Q: What does r²SCAN give for Cd2PI [Pmc21]?
A: The calculated band gap is 1.73 eV.